DFT results

formula  space group  case  functional  remark  result
AlGaSe5  I-4  at 2 GPa  DFT-r2SCAN  -  theoretical band gap E$_g$ 1.94 eV
intermetallic CuAl  #62  at the lattice parameters of AuAl  PET-OMat-S (machine-learned potential)  without LO-TO splitting  highest optical phonon frequency at Γ 245 cm-1
TiZrNi  I4mm  -  SevenNet-0 (machine-learned potential)  -  Voigt–Reuss–Hill shear modulus 20.95 GPa; isotropic Young's modulus in the Voigt–Reuss–Hill (VRH) scheme 59.21 GPa; elastic tensor component C$_{11}$ 131.5 GPa; elastic tensor component C$_{12}$ 100.6 GPa; elastic tensor component C$_{13}$ 101.0 GPa; elastic tensor component C$_{33}$ 160.0 GPa
ilmenite-type nickel titanium oxide  -  [0001] axis strained uniaxially by -1%  DFT-PBEsol  not the ground state  lowest zone-center optical phonon frequency (negative if imaginary) 196.5 cm-1
CaRh$_2$GaSi (calcium rhodium gallium silicide)  #107  under 15 GPa pressure  DFT-PBEsol  -  volume per atom 15.4 Å³/atom
MgZnSSe  #115  -  DFT-HSE06  -  theoretical E$_g$^dir 3.220 eV
Li2ZnCdIn2Se6  P1  -  PBEsol+D3(BJ)  -  effective mass of electrons 0.14 mₑ
intermetallic AgMgBi  #216  under 3 GPa pressure  WC  -  DOS within ~0.2 eV of E$_F$ 0.200 states/eV per atom; average electron speed at the Fermi level 8.560 10⁵ m/s